SnFe<sub>3</sub> (Pm-3n)
functional: PET-OMat-S (machine-learned potential)
VRH shear modulus G: 31.24 GPa
E<sub>Hill</sub>: 85.98 GPa
elastic modulus C<sub>11</sub>: 243.1 GPa
elastic modulus C<sub>12</sub>: 52.04 GPa
elastic modulus C<sub>44</sub>: 11.31 GPa
isotropic Poisson ratio (VRH): 0.376

Ru7Pt (P-6m2)
functional: GFN1-xTB (tight binding)
VRH shear modulus G: 69.89 GPa
E<sub>Hill</sub>: 186.2 GPa
elastic modulus C<sub>11</sub>: 380.8 GPa
elastic modulus C<sub>12</sub>: 124.2 GPa
elastic modulus C<sub>13</sub>: 101.2 GPa
elastic modulus C<sub>33</sub>: 275.0 GPa

IrLi<sub>2</sub>NaH<sub>6</sub> (P-3m1)
functional: SG4
VRH shear modulus G: 14.69 GPa
E<sub>Hill</sub>: 36.87 GPa
elastic modulus C<sub>11</sub>: 61.36 GPa
elastic modulus C<sub>12</sub>: 10.85 GPa
elastic modulus C<sub>13</sub>: 0.82 GPa

InLa<sub>3</sub>N<sub>2</sub> (P6<sub>3</sub>/mmc)
functional: PET-OMat-S (machine-learned potential)
VRH shear modulus G: 27.87 GPa
E<sub>Hill</sub>: 73.27 GPa
elastic modulus C<sub>11</sub>: 113.5 GPa
elastic modulus C<sub>12</sub>: 46.25 GPa
elastic modulus C<sub>13</sub>: 39.43 GPa
elastic modulus C<sub>33</sub>: 114.9 GPa

Al<sub>4</sub>CuNiMo<sub>2</sub> (Amm2)
functional: PET-OMat-S (machine-learned potential)
remark: doubtful: the cell is unstable against strain in DFT
VRH shear modulus G: 37.77 GPa
E<sub>Hill</sub>: 104.6 GPa
isotropic Poisson ratio (VRH): 0.385
polycrystalline longitudinal elastic wave velocity v<sub>l</sub>: 5.663 km/s
isotropic aggregate V<sub>S</sub>: 2.453 km/s
Debye temperature from elastic constants: 342.6 K

IrCoTa (P6<sub>3</sub>/mmc)
functional: MACE-MPA-0 (machine-learned potential)
VRH shear modulus G: 133.1 GPa
E<sub>Hill</sub>: 350.6 GPa
isotropic Poisson ratio (VRH): 0.317
polycrystalline longitudinal elastic wave velocity v<sub>l</sub>: 5.401 km/s
isotropic aggregate V<sub>S</sub>: 2.795 km/s
Debye temperature from elastic constants: 386.1 K

GaRu<sub>3</sub> (Pm-3m)
functional: SevenNet-0 (machine-learned potential)
VRH shear modulus G: 17.42 GPa
E<sub>Hill</sub>: 51.09 GPa
elastic modulus C<sub>11</sub>: 275.1 GPa
elastic modulus C<sub>12</sub>: 244.2 GPa
elastic modulus C<sub>44</sub>: 18.86 GPa
isotropic Poisson ratio (VRH): 0.467

CaHfN2 (I41/amd)
functional: DFT (PBEsol)
VRH shear modulus G: 89.37 GPa
E<sub>Hill</sub>: 230.2 GPa
elastic modulus C<sub>11</sub>: 386.3 GPa
elastic modulus C<sub>12</sub>: 89.97 GPa
elastic modulus C<sub>13</sub>: 84.11 GPa
elastic modulus C<sub>33</sub>: 342.8 GPa

SrSbO<sub>3</sub> (C2/m)
functional: DFT (PBEsol)
VRH shear modulus G: 48.24 GPa
E<sub>Hill</sub>: 129.5 GPa
isotropic Poisson ratio (VRH): 0.342
polycrystalline longitudinal elastic wave velocity v<sub>l</sub>: 5.794 km/s
isotropic aggregate V<sub>S</sub>: 2.837 km/s

ordered NbGa<sub>0.5</sub>Al<sub>1.5</sub> (R-3m)
functional: DFT (PBEsol)
VRH shear modulus G: 91.11 GPa
E<sub>Hill</sub>: 227.0 GPa
elastic modulus C<sub>11</sub>: 263.9 GPa
elastic modulus C<sub>12</sub>: 88.83 GPa
elastic modulus C<sub>13</sub>: 86.26 GPa
elastic modulus C<sub>33</sub>: 289.5 GPa

MgIrSn2 (Cmcm)
functional: PET-OMat-S (machine-learned potential)
VRH shear modulus G: 35.38 GPa
E<sub>Hill</sub>: 94.08 GPa
isotropic Poisson ratio (VRH): 0.330
polycrystalline longitudinal elastic wave velocity v<sub>l</sub>: 3.928 km/s
isotropic aggregate V<sub>S</sub>: 1.981 km/s
Debye temperature from elastic constants: 240.1 K

ZnNa<sub>2</sub>Br<sub>2</sub>I<sub>2</sub> (P1)
functional: PET-MAD-S 1.6 (machine-learned potential)
remark: doubtful: it relaxed to a cell whose proportions differ from the given one's by over 8%
VRH shear modulus G: 2.39 GPa
E<sub>Hill</sub>: 6.59 GPa
isotropic Poisson ratio (VRH): 0.378
polycrystalline longitudinal elastic wave velocity v<sub>l</sub>: 1.894 km/s
isotropic aggregate V<sub>S</sub>: 0.839 km/s
Debye temperature from elastic constants: 84.84 K

Y3FeMg5 (P-62m)
functional: SevenNet-l3i5 (machine-learned potential)
remark: not the ground state; doubtful: it relaxed to a cell whose proportions differ from the given one's by over 8%
VRH shear modulus G: 17.30 GPa
E<sub>Hill</sub>: 46.07 GPa
elastic modulus C<sub>11</sub>: 63.75 GPa
elastic modulus C<sub>12</sub>: 33.41 GPa
elastic modulus C<sub>13</sub>: 38.71 GPa
elastic modulus C<sub>33</sub>: 61.44 GPa

Fe<sub>2</sub>As<sub>2</sub>O<sub>7</sub> (P2<sub>1</sub>/c)
functional: MACE-MPA-0 (machine-learned potential)
remark: doubtful: it relaxed to a cell whose proportions differ from the given one's by over 8%
VRH shear modulus G: 30.20 GPa
E<sub>Hill</sub>: 79.36 GPa
isotropic Poisson ratio (VRH): 0.314
polycrystalline longitudinal elastic wave velocity v<sub>l</sub>: 5.071 km/s
isotropic aggregate V<sub>S</sub>: 2.641 km/s
Debye temperature from elastic constants: 373.9 K

LiLuPtGe (F-43m)
functional: MACE-MPA-0 (machine-learned potential)
VRH shear modulus G: 50.10 GPa
E<sub>Hill</sub>: 132.5 GPa
elastic modulus C<sub>11</sub>: 164.3 GPa
elastic modulus C<sub>12</sub>: 104.2 GPa
elastic modulus C<sub>44</sub>: 70.60 GPa
isotropic Poisson ratio (VRH): 0.322

Sn<sub>2</sub>Cd<sub>2</sub>MgSe<sub>5</sub> (R-3m), R-3m ordered phase, 20% dissimilar pairs
functional: PET-OMAD-S (machine-learned potential)
VRH shear modulus G: 25.05 GPa
E<sub>Hill</sub>: 65.78 GPa
frequency of the highest optical mode at Γ in the computed cell: 254.2 1/cm
energy difference ΔE with respect to the R3m arrangement having 20% dissimilar-atom pairs: -0.238 meV per atom
isotropic Poisson ratio (VRH): 0.313
polycrystalline longitudinal elastic wave velocity v<sub>l</sub>: 3.845 km/s